Y3CmS6 (P21/m) was studied in r2SCAN, where its enthalpy of formation equals -2.4 eV atom⁻¹. CaScPuO6 (P-31c) was studied in r2SCAN+U, where its enthalpy of formation equals -3.0 eV atom⁻¹. VCr (Fd-3m) was studied in r2SCAN, where its enthalpy of formation equals 0.1 eV atom⁻¹. alpha-Li3CrF6 was studied in r2SCAN+U, where its enthalpy of formation equals -3.2 eV atom⁻¹. Ga2 Mn6 N1 (P4/mmm) was studied in r2SCAN, where its enthalpy of formation equals -0.3 eV atom⁻¹. Within r2SCAN+rVV10, Br6 Cs2 Ge1 Pb1 (Fm-3m) is found to have an enthalpy of formation of -1.3 eV atom⁻¹. Within r2SCAN, Ag1 Ba1 Mg2 (R3m) is found to have an enthalpy of formation of -0.1 eV atom⁻¹. Cu2 Pa3 Si4 (C2/m) was studied in r2SCAN, where its enthalpy of formation equals -0.5 eV atom⁻¹. MgGaCrO4 (P4122) was studied in r2SCAN+U, where its enthalpy of formation equals -2.5 eV atom⁻¹. Within r2SCAN+U, BaCaCuF6 (Imma) is found to have an enthalpy of formation of -3.4 eV atom⁻¹. Gd1 Na1 O8 Se2 (P-1) was studied in r2SCAN, where its enthalpy of formation equals -1.7 eV atom⁻¹. Al1 Ga1 Mg2 (P4/mmm) was studied in r2SCAN, where its enthalpy of formation equals -0.1 eV atom⁻¹.